First-principles data

[r²SCAN] Mg2Ni2Cu in P4/mbm: Im ε_inter at ħω = 3 eV = 14, Im ε_inter at ħω = 5 eV = 4.6
[r²SCAN] barium protactinium oxide BaPa4O10 in #139: Im ε_inter at ħω = 3 eV = 0.20, Im ε_inter at ħω = 5 eV = 5.1
[r²SCAN] intermetallic ScNi2Ag in #123: Im ε_inter at ħω = 0.5 eV = 11, Im ε_inter at ħω = 0.75 eV = 22, Im ε_inter at ħω = 1 eV = 34, Im ε_inter at ħω = 1.25 eV = 44, Im ε_inter at ħω = 1.5 eV = 53, Im ε_inter at ħω = 2 eV = 33
[r²SCAN] Au3GeSb in C2/m: Im ε_inter at ħω = 0.5 eV = 80, Im ε_inter at ħω = 0.75 eV = 51, Im ε_inter at ħω = 1 eV = 38, Im ε_inter at ħω = 1.25 eV = 38, Im ε_inter at ħω = 1.5 eV = 34, Im ε_inter at ħω = 2 eV = 28
[r²SCAN] Sr2PdPtSn4 in Amm2: Im ε_inter at ħω = 0.5 eV = 36, Im ε_inter at ħω = 0.75 eV = 26, Im ε_inter at ħω = 1 eV = 19, Im ε_inter at ħω = 1.25 eV = 14, Im ε_inter at ħω = 1.5 eV = 13, Im ε_inter at ħω = 2 eV = 14
[r²SCAN] intermetallic MgInGaSn in #216: Im ε_inter at ħω = 3 eV = 5.4, Im ε_inter at ħω = 5 eV = 0.95
[r²SCAN] PdPt3Ge2 in Pmc21: Im ε_inter at ħω = 0.5 eV = 30, Im ε_inter at ħω = 0.75 eV = 25, Im ε_inter at ħω = 1 eV = 34, Im ε_inter at ħω = 1.25 eV = 30, Im ε_inter at ħω = 1.5 eV = 29, Im ε_inter at ħω = 2 eV = 22
[r²SCAN] intermetallic La2MgZn4Al3 in #115: Im ε_inter at ħω = 3 eV = 14, Im ε_inter at ħω = 5 eV = 7.6
[r²SCAN] intermetallic SrNiRh2Ga4 in #166: Im ε_inter at ħω = 0.5 eV = 49, Im ε_inter at ħω = 0.75 eV = 32, Im ε_inter at ħω = 1 eV = 32, Im ε_inter at ħω = 1.25 eV = 23, Im ε_inter at ħω = 1.5 eV = 21, Im ε_inter at ħω = 2 eV = 12
[r²SCAN] Sc4IrCu2Al in R-3m: Im ε_inter at ħω = 0.5 eV = 75, Im ε_inter at ħω = 0.75 eV = 44, Im ε_inter at ħω = 1 eV = 27, Im ε_inter at ħω = 1.25 eV = 18, Im ε_inter at ħω = 1.5 eV = 14, Im ε_inter at ħω = 2 eV = 16
[r²SCAN] TiPd2Pt5 in Pbam: Im ε_inter at ħω = 0.5 eV = 109, Im ε_inter at ħω = 0.75 eV = 85, Im ε_inter at ħω = 1 eV = 66, Im ε_inter at ħω = 1.25 eV = 64, Im ε_inter at ħω = 1.5 eV = 60, Im ε_inter at ħω = 2 eV = 35
[r²SCAN] cerium copper germanide CeCuGe in #194: Im ε_inter at ħω = 0.5 eV = 9.3, Im ε_inter at ħω = 0.75 eV = 11, Im ε_inter at ħω = 1 eV = 29, Im ε_inter at ħω = 1.25 eV = 33, Im ε_inter at ħω = 1.5 eV = 24, Im ε_inter at ħω = 2 eV = 16